Computed values

## Se6 Ta1 Ti2 (C2/m), on the lattice of TaSn2Se6
r2SCAN+D3(BJ) results
mean distance to the nearest neighbour: 2.592 Å
mean distance from the Ti site to its 6 nearest neighbours: 2.633 Å

## Cu4 Ge1 La2 Sb3 (P-4m2)
DFT (LDA) results
remark: doubtful
density of states within about 0.2 eV of the Fermi level: 0.248 states/eV per atom

## CBrN (R3m)
rVV10 results
bulk modulus: 14 GPa

## Mn1 Pd1 (P4/mmm), +1.5% uniaxial strain along [001], other dimensions held
rSCAN results
theoretical band gap: 0.00 eV

## Ba2ZrO2Se2 (I4/mmm), on the lattice of Sr2ZrO2Se2
DFT (r2SCAN) results
elastic constant C33: 152.3 GPa
elastic constant C44: 28.41 GPa
Poisson's ratio (Hill average): 0.286
longitudinal speed of sound in a polycrystal: 5.275 km/s
transverse speed of sound in a polycrystal: 2.886 km/s
elastic Debye temperature: 349.6 K

## Cl6 Co1 Rh1 (R-3)
DFT (r2SCAN) results
lattice constant a: 5.939 Å
lattice constant c: 15.90 Å
density: 3.840 g/cm³
mean distance to the nearest neighbour: 2.345 Å
shortest distance from Co to its first shell of neighbours: 2.392 Å
longest distance from Co to its first shell of neighbours: 2.392 Å

## Sc4O (Cmce)
DFT (r2SCAN) results
density of states within about 0.2 eV of the Fermi level: 1.585 states/eV per atom

## Ag1 Cu1 F2 S2 Sr2 (P-4m2)
DFT-PBEsol results
volume: 17.3 Å³/atom